Computed values

r²SCAN on r²SCAN+rVV10 geometries gives a free-standing (111) slab of polar orthorhombic (Pca21) HfO₂ with 8 cation layers (polar axis along c, 4 H₂O adsorbed on each surface and 1 H⁺ transferred from the positive to the negative surface per 45 Å² cell) (remark: not checked against measurements; some molecules are loosely bound and turn easily; sensitive to the arrangement of H) a vacuum level of the positively polarized surface relative to the negatively polarized surface of 1.19 eV.
LDA on r²SCAN+rVV10 geometries gives a free-standing (111) film of 2 cation layers cut from polar orthorhombic (Pca21) Hf0.5Zr0.5O2 (polar axis c, Hf and Zr in alternate planes, with 1 × (OH⁻ added on the positive face and H⁺ added on the negative face) per 45 Å² cell) (remark: not checked against measurements; sensitive to the arrangement of H) a vacuum level of the positively polarized surface relative to the negatively polarized surface of 0.37 eV.
r²SCAN+rVV10 predicts that a (0001)-cut slab of B4 (wurtzite, P63mc) GaN with 5 cationic layers and vacuum on both sides (uncovered surfaces) (remark: not checked against measurements; unsure, as the film's gap is nearly or fully closed in r2SCAN+rVV10; it may have no barrier to the lower form; only metastable) has a vacuum level of the positively polarized surface relative to the negatively polarized surface of -2.46 eV.
r²SCAN on r²SCAN+rVV10 geometries gives a free-standing (111) slab of polar orthorhombic (Pca21) ZrO₂ with 8 cation layers (polar axis: c, adsorbed H₂O: 4 per face, cell area: 46 Å²) (remark: not checked against measurements; some molecules are loosely bound and turn easily; sensitive to the arrangement of H) a vacuum level of the positively polarized surface relative to the negatively polarized surface of -4.23 eV.